| crystal | symmetry | system | theory | remark | result |
|---|---|---|---|---|---|
| ordered Mg0.5Zn0.5S | Pmc2_1, no. 26 | -2.4% axial strain in the [010] direction | HSE06+BSE | - | n(589 nm) with excitonic effects 2.403 |
| ScInS2 | P6_3/mmc, no. 194 | -1% isotropic strain within the (10-10) plane | HSE06 | - | theoretical band gap Eg 0.9 eV |
| SrLi2Ag | Cmcm, no. 63 | - | HSE06 | - | bulk elastic modulus 19 GPa |
| Ba2IrO6 | Fm-3m, no. 225 | - | HISS | - | DOS near EF (about ±0.2 eV) 0.546 states/eV per atom |
| Nb4Co3PtSi8 | I-42m, no. 121 | - | PET-OMat-S (machine-learned potential) | - | C44 116.0 GPa; νH 0.246; polycrystalline longitudinal sound velocity 6.503 km s⁻¹; vt (polycrystal) 3.772 km s⁻¹; Debye temperature (elastic) 513.3 K |
| YGeSi | Cmcm, no. 63 | - | HSE06 | without LO-TO splitting | highest optical phonon frequency at Γ 444 cm^-1 |
| ordered Cd0.5Zn0.5O | P3m1, no. 156 | -1% axial strain in the [1-100] direction | r2SCAN | - | a 3.373 angstrom; cell length c 16.95 angstrom; crystal density 6.210 g/cm3; nearest-neighbor distance averaged over all atoms 2.034 angstrom; shortest Zn–neighbor distance in the first coordination shell 1.942 angstrom; longest Zn bond length in the first coordination shell 2.039 angstrom |
| SrBaHfVO6 | F-43m, no. 216 | collinear AFM, moments changing sign from one (001) plane to the next | PBEsol | - | theoretical band gap Eg 0.0 eV |
| In3GaN3Sb | Amm2, no. 38 | - | HSE06 | - | bulk elastic modulus 93 GPa |
| HfAlS2 | R-3m | - | WC | doubtful | average band velocity magnitude at EF 5.668 10⁵ m/s |
| Sb3SeS | Cmcm, no. 63 | - | BEEF-vdW | doubtful | DOS near EF (about ±0.2 eV) 0.395 states/eV per atom |
| copper germanium sulfide | Imm2, no. 44 | P = 5 GPa | r2SCAN | - | longest S bond length in the first coordination shell 2.317 angstrom; volumetric strain -5.212 % |